First-principles data

HSE06 ΔSCF on r2SCAN+rVV10 geometries run on AlN(0001) with 0.75 F per top-layer Al atom, surface Al atom (bonded to F and 3 N; 1.7 Å below the adsorbate-free surface's top heavy atom; one of 3 alike) beside intact adsorbed acetylacetone (enol), surface concentration Γ = 1.00 nm⁻² (remark: its lab check passed, but had no case like this; the slab has an unscreened polarization field; the slab's own field lowers the top's lines by roughly 0.55 eV against the substrate's; a bond of the surface opens) finished: ΔE_B(Al 2p3/2) relative to the substrate line = -0.38 eV
DFT-r2SCAN run on amorphous Ga-Zn-O with Ga:Zn = 5:1, Ga atom (bonded to 4 O; 3.80 Å from the defect) at an O vacancy holding two H (charge +2; as one H on metal and a hydroxyl; the missing O was bonded to 2 Ga and 1 Zn; nearest metals Ga at 1.8 Å, Ga at 2.1 Å, Zn at 2.5 Å, Ga at 2.9 Å and Ga at 3.1 Å) (remark: not checked against measurements; a learned potential made the glass; without the cell's charged background, about 0.2 eV higher per unit of positive charge; with the core hole its sign may differ) finished: Ga 1s BE shift (initial state only) vs. mean Ga BE of the defect-free film = 0.10 eV, Ga 1s binding energy shift in the initial-state approximation, relative to the same atom without the defect = 0.05 eV
HSE06 ΔSCF on r2SCAN geometries run on non-crystalline In–Ga–Zn oxide with [In]:[Ga]:[Zn] = 4:1:1, In atom (with a share of the trapped electrons; neighbours O at 2.13, 2.15 and 2.23 Å; nearest metal In at 2.89 Å; 2.62 Å from the defect) at interstitial H (charge -1; as a hydroxyl; nearest metals In at 2.6 Å, In at 2.7 Å, In at 2.7 Å, In at 2.7 Å and In at 2.7 Å) (remark: not checked against measurements; a learned potential made the glass; the structure isn't a minimum in HSE06; it may ionize in a larger cell; metals trap two of the electrons, and in HSE06 such forms are almost never as stable as charge +1; without the cell's charged background, about 0.2 eV higher per unit of positive charge) finished: In 3d core-level binding energy shift relative to the In average in the defect-free film = -0.02 eV
RPBE on r2SCAN geometries run on dinickel silicide (Ni2Si) in Pnma, No. 62, Na diffusing by the vacancy mechanism, Ni-site species + V_Ni pair, cell setting with b < a < c (remark: the same calculation in r2SCAN missed its lab check) finished: E_a for diffusion at constant c_v = 1.04 eV